monoclinic Lu2O6W [P2/c], (013) surface plane, terminated by a half layer of O, with O beneath / r²SCAN / outward displacement of the outermost O atoms relative to the slab centre 0.21 Å
orthorhombic AuEuIn2 [Cmcm], (021) surface plane, Eu-terminated, with In beneath / r²SCAN / outward displacement of the outermost Eu atoms relative to the slab centre -0.09 Å
rhombohedral Ba4O6Rh [R-3c], (11-20) surface plane, terminated by 2 Ba, with 2 O beneath / r²SCAN / outward displacement of the outermost Ba atoms relative to the slab centre -0.19 Å
orthorhombic PdSn4 [Ccce], (001) surface plane, terminated by 2 Sn, with Pd beneath / r²SCAN / outward displacement of the outermost Sn atoms relative to the slab centre -0.14 Å
CsNiBr3 [P63/mmc], (11-20) surface, ending in Br over CsNiBr / r2SCAN+U+rVV10 / outward displacement of the outermost Br atoms relative to the slab centre -0.07 Å
monoclinic Ba4Fe3Se10 [P21/c], (011) surface plane, Ba-terminated, with Se beneath / r2SCAN+rVV10 / outward displacement of the outermost Ba atoms relative to the slab centre -0.22 Å
orthorhombic S2Sc2Se [Immm], (010) surface plane, S2Sc2Se-terminated, with S2Sc2Se beneath / r²SCAN / outward displacement of the outermost Sc atoms relative to the slab centre -0.16 Å / outward displacement of the outermost Se atoms relative to the slab centre 0.41 Å / outward displacement of the outermost S atoms relative to the slab centre 0.04 Å
Y5In3 [P63/mcm], (0001) surface, ending in half a plane of Y over Y3In3 / r²SCAN / outward displacement of the outermost Y atoms relative to the slab centre -0.07 Å
BaRhIn2 [Cmcm], (001) surface, ending in In over BaRh / r²SCAN / outward displacement of the outermost In atoms relative to the slab centre -0.13 Å
CuP15 [P-1], (1-10) surface, ending in 2 P over P / r2SCAN+rVV10 / outward displacement of the outermost P atoms relative to the slab centre 0.07 Å
monoclinic HfO4Zn2 [C2/m], (100) surface plane, Zn-terminated, with O beneath / r²SCAN / outward displacement of the outermost Zn atoms relative to the slab centre -0.31 Å
cubic F10RbSm3 [Fm-3m], (111) surface plane, terminated by 3 F, with 3 F and RbSm3 beneath / r²SCAN / outward displacement of the outermost F atoms relative to the slab centre 0.04 Å